Simulation summary

According to ωB97M-V/SMD//B3LYP-D4, B–N bond breaking in the BN model cluster B(NH2)(OH)–NHB(NH2)2 by HF in water (3 additional explicit water molecules, 1 M etchant, associative mechanism) (remark: this method missed its lab check) has a ΔG(separated reactants → reactant complex) at 25 °C of 11.1 kJ mol⁻¹, a ΔG‡(TS1) vs. separated reactants (B–F formation, 25 °C) of 34.8 kJ mol⁻¹, a ΔG of the first intermediate (adduct) vs. separated reactants at 25 °C of -15.6 kJ mol⁻¹, a relative Gibbs energy of the adduct INT2 (25 °C, separated reactants as zero) of 13.7 kJ mol⁻¹, a ΔG(INT3, adduct) vs. separated reactants at 25 °C of 1.1 kJ mol⁻¹ and a Gibbs free energy of the fourth transition state (B-N bond cleavage) relative to the separated reactants at 25 °C of 23.0 kJ mol⁻¹.
According to r2SCAN+rVV10, a 3-atom Re cluster on the bare m-HfO2(-111) surface (lowest total energy among the structures sampled, no cluster-surface reaction) (remark: this method missed its lab check; rests on an intact structure that is metastable against reacting with the surface; the flat form isn't level) has an average adatom–adatom binding energy per atom of the cluster, isolated-adatom reference (positive = attractive) of 2.32 eV, a detachment energy of one atom to an isolated adatom of 3.80 eV, a per-atom energy with the bulk metal as zero of 3.58 eV and an E_bind per atom, free-atom reference (positive = stable) of 4.38 eV.
At the r2SCAN+rVV10 level, a surface Al atom (bonded to 4 O, and to Cl of the adsorbate; 0.8 Å above the adsorbate-free surface's top heavy atom) beside reacted WOCl4 (split into Cl2OW (on Al and O) and 2 × Cl (on Al)) on clean α-Al2O3(0001) slab (θ = 0.73 nm⁻²) (remark: other products may be lower) shows a d_min(Al–O) of 1.72 Å, a maximum bond distance r_max(Al–O) of 2.20 Å and a length of the Al-Cl bond to the adsorbed species of 2.14 Å.
According to PBEsol ΔSCF on r2SCAN+rVV10 geometries, an N atom (bonded to 2 C and Ta; one of 2 alike) of intact adsorbed Ta(NMe2)5 on bare (110)-oriented tungsten surface (θ = 0.88 nm⁻²) (remark: not checked against measurements; partly dissociated, with a bond stretched by over 18%; at best metastable, as a reacted form is lower; the hole is probably overscreened in this small cell; a charge-transfer final state, so the main line may lie higher) has a core-level N 1s binding-energy shift (relative to N bonded to 2 C and Ta in gaseous Ta(NMe2)5, a mean over 5 such atoms, after adding the adsorbate-free surface's work function) of 0.06 eV.
According to DLPNO-CCSD(T)/CBS//B3LYP-D4 plus ωB97M-V/SMD solvation, the aqueous cleavage of the Si-O bond of Si(OH)3-OH by water (no further explicit waters, etchant at 1 mol/L, associative path) (remark: this method missed its lab check; the change with temperature is unreliable) has a log₁₀(k_TST/s⁻¹) per bond (pure H₂O, 80 °C) of -10.0 and a log₁₀(k_TST/s⁻¹) per bond (pure H₂O, 160 °C) of -6.7.
At the transition-state theory on rev-vdW-DF2//r2SCAN+rVV10 level, the reaction Si-H* + SiH2(NEt2)2 → Si-NEt2* + SiH3(NEt2) (ligand's swap with surface hydrogen) on Si(100)-(2×1), with one H on each dimer atom (1.18 nm² cell) (remark: not checked against measurements; a higher saddle may lie on the way; a lower path may exist; crowded by its periodic images) shows a log10(k_f/s⁻¹) at 100 °C starting from the adsorbed pre-reaction complex of -3.9, a log10(k_f/s⁻¹) at 200 °C starting from the adsorbed pre-reaction complex of -0.6, a log10(k_f/s⁻¹) at 300 °C starting from the adsorbed pre-reaction complex of 1.6 and a log10(k_f/s⁻¹) at 400 °C starting from the adsorbed pre-reaction complex of 3.1.
According to r2SCAN+rVV10, the band of the O-H stretch of weakly hydrogen-bonded OH bonded to Si (2 modes per cell) at the reacting site before the step O-MoCl4* + BEt3 → O-MoEtCl3* + BEt2Cl (earlier: MoCl5 binds at O-H and loses Cl as HCl) on α-cristobalite SiO2(101) with 4.9 single silanols per nm² (1.6 nm² cell) (remark: such values missed their lab check in r2SCAN+rVV10; rough for a hydrogen-bonded group) has a ν_anh (Morse estimate) of 3469 1/cm.
According to harmonic transition-state theory on r2SCAN+rVV10//rev-vdW-DF2, the reaction MoHCp(CO)3* → MoH(cyclo[CCHCHCHCH])(CO)3* + H* on Mo(110) precovered with 9.1 CO per nm² (1.75 nm² cell) (remark: the same calculation in rev-vdW-DF2 missed its lab check on clean surfaces' barriers; the barrier may be too high, as the path starts above the reactants' lowest state; a lower path, on which other bonds change too, may exist; any barrier to entering the layer is left out; may be too fast, as any rise to the separated fragments isn't counted) has a log10 of the probability of reaction per impinging gas molecule at 300 °C, provided the layer does not block it of 0.0.
According to LAK with a full core hole on r2SCAN geometries, an O atom (neighbours Ga at 1.91 Å (which has 4 O), Zn at 2.08 Å (4 O), In at 2.25 Å (5 O), In at 2.31 Å (5 O); 2.26 Å from the defect) at an O vacancy (charge +2; the missing O was bonded to 1 In and 2 Ga; nearest metals In at 2.2 Å, Ga at 2.2 Å, Ga at 2.3 Å, In at 3.4 Å and Zn at 3.4 Å) in amorphous In-Ga-Zn oxide (In:Ga:Zn = 2:3:1) (remark: such values missed their lab check; a learned potential made the glass) has a shift in the O K-edge absorption threshold with respect to the same atom without the defect of 0.20 eV and an O K-edge XAS spectral centroid relative to that of the same atom in the absence of the defect of -0.57 eV.
At the HISS level, a three-coordinate Ge site (all three neighbors Si) close to the interface in SiO2-covered unstrained Si0.75Ge0.25(001) (0.5 Å into the Si0.75Ge0.25 from interface 2, total charge +1, reaction: Ge-H → bare Ge + H in a nearby bond) (remark: one path at one site in one model; the same calculation in HSE06 missed its lab check) shows a saddle-point energy vs. neutral passivated site plus a hole at E_V of Si0.75Ge0.25 of 2.38 eV.
At the PBEsol with a finer k-mesh on r2SCAN+rVV10 geometries level, a parallel-plate capacitor of wurtzite-type AlN(0001) with both Pt(111) plates grounded (8 cation planes thick, fcc Pt strained to fit the film, single domain, with 1/3 O added for each outermost cation at its top interface, polarized toward the top interface) (remark: the same calculation in HSE06 missed its lab check; an electrode reconstructed; an interface reacted) shows an n-type SBH (polarization away from the interface) of 2.94 eV, a Φ_n (P pointing toward the interface) of 1.74 eV, a Φ_p (P pointing away from the interface) of 1.24 eV and a hole barrier Φ_h at the interface with positive bound polarization charge of 2.44 eV.
According to rev-vdW-DF2, a single scandium atom substituted into the copper lattice 2.5 Å beneath the (110) face has a height h of Sc above the top atoms of the bare surface of -2.37 Å, an off-centre displacement of the scandium atom of 0.10 Å, a closest scandium–copper contact distance of 2.54 Å, a Bader charge on Sc of 1.38 e and a maximum atomic displacement d_max in the host of 0.17 Å.